Computed values

With r2SCAN, we obtain for LaPd2Ga2 intermetallic [P4/nmm] a 5d-projected electron count per La site in the occupied bands of 2.0, an occupied La 5d band center relative to the Fermi level of -2.45 eV, a 4f-projected electron count per La site in the occupied bands of 0.2, an occupied La 4f band center relative to the Fermi level of -1.85 eV, a 4d-projected electron count per Pd site in the occupied bands of 9.2 and an occupied Pd 4d band center relative to the Fermi level of -3.45 eV. With r2SCAN, we obtain for Cd3NpO6 (cadmium neptunium oxide) [R-3] an n-type DOS effective mass of 16 m_e, a conduction-band effective DOS at 300 K of 1.7e+21 cm⁻³, a spacing of the two lowest conduction bands in the spin channel of the CBM of 0.00 eV, an energy of the opposite-spin conduction band minimum above the CBM of 0.04 eV, a DOS effective mass m*_DOS (holes) of 24 m_e and a valence-band effective DOS at 300 K of 2.9e+21 cm⁻³.